Simulation summary

HSE12s run on CoCuSn2 (P-6m2), (11-20) surface, 4.0 Å film finished: DOS near EF (about ±0.2 eV) = 0.582 states/eV per atom
r2SCAN run on W-Fe-Al compound WFe5Al4 (P4/mmm), (101)-oriented surface, 11.3 Å film finished: DOS near EF (about ±0.2 eV) = 0.609 states/eV per atom, near-EF spin polarization = 3.90 %, largest single-site spin moment (m_max) = 3.053 μB
PBEsol run on MgZr3Pt2PdAl2(010) slab (Amm2), 12.4 Å film finished: DOS near EF (about ±0.2 eV) = 0.762 states/eV per atom
PBEsol run on Be-Hf compound Be2Hf (P6/mmm), (11-20)-oriented surface, 7.5 Å film finished: DOS near EF (about ±0.2 eV) = 0.992 states/eV per atom
SG4 run on Co-Au-Cu-Sn compound CoAuCu4Sn6 (C2/m), (100)-oriented surface, 18.7 Å film finished: DOS near EF (about ±0.2 eV) = 0.501 states/eV per atom
optB88-vdW run on Zr-Ti-Nb compound ZrTi3Nb3, (001) surface slab, about 15 Å thick (on the ordered crystal's own axes), with Sc for the outermost Zr finished: DOS near EF (about ±0.2 eV) = 1.438 states/eV per atom
SCAN+rVV10 run on MnFe2Ni3 (P4/mmm), (101) surface, 7.2 Å film finished: DOS near EF (about ±0.2 eV) = 0.581 states/eV per atom, near-EF spin polarization = -45.39 %, largest single-site spin moment (m_max) = 3.775 μB
HSE06 run on Ta-W compound TaW (Fd-3m), (110)-oriented surface, 4.5 Å film finished: DOS near EF (about ±0.2 eV) = 0.741 states/eV per atom